DFT results

## RuC (F-43m)
r²SCAN+rVV10 results
magnetic moment: 0.00 μB per atom

## Na26Mg26RhBi25 (P4), NSP calculation
r²SCAN+rVV10 results
atomic volume: 28.4 Å3/atom